Computed values

According to TM, Sr2CaAl9 (space group R-3m) has a density of states within about 0.4 eV of the Fermi level of 0.409 states/eV per atom.
At the OFR2 level, HfFe₅B₂ (space group #71) shows a density of states within about 0.4 eV of the Fermi level of 0.572 states/eV per atom, a spin polarisation near the Fermi level of -19.59 % and a largest spin moment on one atom of 1.993 μB.
At the DFT (r2SCAN) level, Ag₂Sn (space group #12) shows a density of states within about 0.4 eV of the Fermi level of 0.315 states/eV per atom.
According to DFT (LDA), YAu₈Al₄ (space group #12) has a density of states within about 0.4 eV of the Fermi level of 0.343 states/eV per atom.
According to DFT (LDA), Ta₄MnSi (space group #124) has a density of states within about 0.4 eV of the Fermi level of 1.026 states/eV per atom.
At the vdW-DF-cx level, Si substituting for Co in Ta2Co (space group I4/mcm) (1 in 8) shows a density of states within about 0.4 eV of the Fermi level of 0.938 states/eV per atom.
At the vdW-DF level, Rh₄Cu₃NiAl₄ (space group #38) shows a density of states within about 0.4 eV of the Fermi level of 0.501 states/eV per atom.
According to hybrid DFT (HSE06), the neutral Ag vacancy (VAg) (5-fold site) in BaAg₃In₄ (space group #123) (periodic cell with 32 atoms) has a density of states within about 0.4 eV of the Fermi level of 0.377 states/eV per atom.
According to DFT (PBEsol), Ge substituting for Cu (site 2 of 2) in Cu3AsSe4 (space group I-42m) (1 in 12) has a density of states within about 0.4 eV of the Fermi level of 0.414 states/eV per atom.
At the DFT (r2SCAN) level, SrAuZn₂Sn (space group #107) shows a density of states within about 0.4 eV of the Fermi level of 0.338 states/eV per atom.
At the DFT (r2SCAN) level, Pb at the Bi position (PbBi) in Ba₅Sn₂Bi (space group #69) (1-in-4 replacement) shows a density of states within about 0.4 eV of the Fermi level of 0.441 states/eV per atom.
According to WC, Ba2CoVO6 (space group Fm-3m) (remark: doubtful: the run may have ended in a false, metastable or unconverged electronic or spin state) has a density of states within about 0.4 eV of the Fermi level of 0.456 states/eV per atom, a spin polarisation near the Fermi level of -39.04 % and a largest spin moment on one atom of 2.342 μB.
At the hybrid DFT (HSE06) level, neutral Co on the Al site (CoAl) (site 1 of 5) in Mo₂CoAl₉ (space group #1) (periodic cell with 36 atoms) shows a density of states within about 0.4 eV of the Fermi level of 0.223 states/eV per atom, a spin polarisation near the Fermi level of 8.86 %, a net spin moment of the cell of 10.59 μB and a largest spin moment on one atom of 2.096 μB.
According to vdW-DF3-opt2, Ba at the W position (BaW) in WAl₅ (space group #182) (1-in-8 replacement) has a density of states within about 0.4 eV of the Fermi level of 0.337 states/eV per atom.
At the BLYP level, anti-ThCr2Si2-type La₂BiO₂ shows a density of states within about 0.4 eV of the Fermi level of 0.183 states/eV per atom.
According to DFT (PBEsol), ScSnTe (space group #129) has a density of states within about 0.4 eV of the Fermi level of 0.494 states/eV per atom.